Simulation summary

According to r2SCAN, P on Te's site next to interstitial H in zinc-blende CdTe (F-43m) (charge 0, C3v symmetry, local vibrational mode: the 3rd highest of 4, 2-fold degenerate) (remark: the structure may be metastable in r2SCAN) has a harmonic wavenumber of 287 cm^-1, a harmonic frequency calculated in the 64-atom host supercell with one k-point of 289 cm^-1 and a harmonic frequency with the defect's H replaced by D of 273 cm^-1.

According to LAK on r²SCAN geometries, an O atom (bonded to 2 In and 1 Ga; 3.10 Å from the defect) at interstitial H (charge -1; as a hydroxyl; nearest metals Ga at 2.5 Å, In at 2.7 Å, Ga at 2.7 Å, In at 2.9 Å and Ga at 3.1 Å) in amorphous In-Ga-Zn oxide (In:Ga:Zn = 3:1:1) (remark: such values missed their lab check; a learned potential made the glass; it may ionize in a larger cell; metals trap two of the electrons, and in HSE06 such forms are almost never as stable as charge +1; includes a lasting rearrangement of the glass) has a C_Q (e²qQ/h) of ¹⁷O of 3.76 MHz.

According to HSE06, C on Si's site next to Sc on Si's site in 4H-SiC (P63mc) (in its lowest form at each charge) (remark: not checked against measurements) has an algebraically smallest eigenvalue of Pij, the elastic dipole tensor, in the 0 charge state (positive if the crystal expands) of -2.6 eV, a middle principal value of the elastic dipole tensor Pij at q = 0 (positive = expands the crystal) of 2.2 eV and a maximum eigenvalue of the elastic dipole tensor Pij for q = 0 (positive = expansive) of 19.2 eV.

At the r²SCAN with semicore states level, an O atom (bonded to 1 Ga and 2 Zn at 1.78 to 1.95 Å) in amorphous Ga-Zn oxide (Ga:Zn = 2:1) (defect-free, quenched sample 7) (remark: such values missed their lab check; a learned potential made the glass) shows a C_Q (e²qQ/h) of ¹⁷O of 3.81 MHz.

According to ωB97M-V/SMD//B3LYP-D4, the aqueous cleavage of the Sn-O bond of Sn(OH)3-OGa(OH)2(H2O) (a cluster model of an oxide of In, Ga, Zn or Sn, such as IGZO or ITO) by acid hydrolysis with H3O⁺ (explicit solvation by 3 extra waters, 1 molar etchant, hydrolytic mechanism) (remark: this method missed its lab check; includes the metal's uptake of water; the metal may hold too few waters; forms with a further bridge, which can be much lower, were left out) has a G_rel of the reactant complex (RC) at 25 °C, with the infinitely separated reactants set to zero of -78.0 kJ/mol and a ΔG‡ (Sn–O cleavage, 25 °C, vs. separated reactants) of -26.7 kJ/mol.

According to PBEsol on rescaled r²SCAN geometries, a free-standing (11-20) slab, 3.01 nm thick, of Os (osmium) (P63/mmc, no. 194) (conduction along [0001] at 300 K, 22 atomic planes thick) (remark: not checked against measurements; functionals differ widely on its moments) has a ballistic conductance per unit width for a Fermi level shift of -0.2 eV of 39.2 G₀/nm, a ballistic conductance per unit width for a Fermi level shift of -0.1 eV of 38.1 G₀/nm, a ballistic conductance per unit width for a Fermi level shift of +0.1 eV of 39.7 G₀/nm and a ballistic conductance per unit width for a Fermi level shift of +0.2 eV of 38.4 G₀/nm.

At the r²SCAN molecular dynamics level, the recoil ejection of CuO from the surface of pristine Cu(111) after an uptake of 1.5 O atoms nm⁻² (CuO with its shared ligands kicked outward normal to the surface, its Cu bonded to 9 surface Cu atoms and its O atoms making 2 bonds to surface Cu, Cu 1.09 Å under the uppermost atom, 0.66 nm², 0 K, one run at 7.744 eV recoil) shows an instantaneous restoring force experienced by the CuO moiety at time 13.43 fs of 2.87 eV/Å, an instantaneous restoring force experienced by the CuO moiety at time 26.17 fs of 3.12 eV/Å, an instantaneous restoring force experienced by the CuO moiety at time 41.91 fs of 3.44 eV/Å, an instantaneous restoring force experienced by the CuO moiety at time 61.77 fs of -0.08 eV/Å, an instantaneous restoring force experienced by the CuO moiety at time 81.8 fs of 1.06 eV/Å and an instantaneous restoring force experienced by the CuO moiety at time 100.89 fs of 2.66 eV/Å.

At the DD-r²SCAN level, the V_Sc defect in bixbyite scandium sesquioxide (Sc site surrounded by 6 O atoms averaging 2.12 Å away, m_tot(q = -1) = 0 μB, m_tot(q = -2) = 1 μB, q = -2 not in its ground-state configuration) (remark: one charge is never the lowest (negative U); a lower electronic state was found; one vibration describes it poorly; such values missed their lab check) shows a Huang–Rhys factor in charge state -1, starting from the geometry of charge state -2 of 26, a ħω_eff, charge state q = -1, along the -1/-2 configuration coordinate of 111 meV, a Huang–Rhys factor in charge state -2, starting from the geometry of charge state -1 of 91 and a ħω_eff, charge state q = -2, along the -1/-2 configuration coordinate of 46 meV.

According to r²SCAN-D4/SMD//B3LYP-D4, the reaction of the OH⁻ anion with SiF3–OSi(OH)3 (model compound for SiO2) that cleaves the Si–O linkage in water (microsolvated by 2 extra waters, 1 mol/L etchant, associative route) (remark: this method missed its lab check) has a Gibbs free energy barrier at 25 °C (largest rise from the reactants or any preceding minimum) of 64.4 kJ/mol and a log10(k_Eyring/s⁻¹) per bond at 25 °C with 1 mol/L etchant of 1.5.

According to harmonic transition-state theory on RPBE//rev-vdW-DF2, the reaction Al(CH3CH(CH2)CH3)(EtCp)* → Al(CH3CH(CH2)CH3)* + (EtCp)* on Al/Ru-terminated RuAl(110) has a log10 of the reverse rate constant in s⁻¹ at 300 °C, per site at unit coverages of 7.2.

According to transition-state theory on PBEsol with r²SCAN+rVV10's prefactor, a lone aluminum adatom at a B step on Al(111) whose edge has tungsten in every second site (remark: the same calculation in r2SCAN+rVV10 missed its lab check on barriers; the added element's arrangement is assumed) has a rate constant k(25 °C) per path for hops along the step's lower edge of 0.00013 s⁻¹, a rate constant k(100 °C) per path for hops along the step's lower edge of 0.27 s⁻¹, a rate constant k(250 °C) per path for hops along the step's lower edge of 1600 s⁻¹ and a rate constant k(400 °C) per path for hops along the step's lower edge of 200000 s⁻¹.

According to harmonic transition-state theory on RPBE//rev-vdW-DF2, the reaction Co(tmeda)Cl2* → Co(tmeda)Cl* + Cl* on Si-terminated CoSi2(111) precovered with 5.4 CH3 per nm² (1.49 nm² cell, tmeda: tetramethylethylenediamine) (remark: the surface itself rearranges; the barrier may be too low, as DFT didn't follow the whole path; may be too fast, as any rise to the separated fragments isn't counted) has a log10(k1/s⁻¹), forward step, T = 200 °C of 13.0, a log10(k1/s⁻¹), forward step, T = 300 °C of 13.1 and a log10(k1/s⁻¹), forward step, T = 400 °C of 13.1.